First-principles data

1. oxidation of the Ge–Ge bond in the Ge model cluster Ge(GeH3)2(OH)-GeH3 by aqueous H2O2, 3 further explicit waters, etchant at 1 mol/L, one-step oxidation: ωB97M-V/SMD//B3LYP-D4 (remark: this method missed its lab check; B3LYP-D4 and ωB97M-V disagree, so the saddle may be misplaced; probably too high, as this functional overestimates saddles with a long O-O bond; ωB97M-V's barriers for Ge and SiGe are far above those from measured etch rates) Gibbs energy barrier at 25 °C (largest rise from the reactants or any minimum reached first) 160.2 kJ/mol, log10 of the Eyring rate per bond in s⁻¹ (25 °C, 1 mol/L of etchant) -15.3, log10 of the second-order Eyring rate constant per bond in L mol⁻¹ s⁻¹ (25 °C, dilute limit) -15.3